Calculated properties

La2MgGe3Si3 in Amm2, on the lattice of La2AgGe3Si3 by DFT (PBEsol) => DOS near EF (about ±0.2 eV) 0.320 states/eV per atom
monoclinic Pt3PdGe4 in No. 6, under uniaxial strain of +2% in the [010] direction, other dimensions fixed by DFT (PBE) => DOS near EF (about ±0.2 eV) 0.287 states/eV per atom, E(ε) − E(0) 3.655 meV/atom, stress along the uniaxial loading direction (positive for tension) 3.549 GPa
hexagonal ZrN in No. 194, [11-20], [0001] shear strain component = +0.75% by DFT (PBE) => DOS near EF (about ±0.2 eV) 0.274 states/eV per atom, E(ε) − E(0) 0.242 meV/atom, shear component of the stress tensor 0.819 GPa
hexagonal TaTi2N3 in No. 187 by DFT (r2SCAN) => DOS near EF (about ±0.2 eV) 0.258 states/eV per atom, spin polarisation near the Fermi level -62.02 %, maximum local spin moment 0.690 μ_B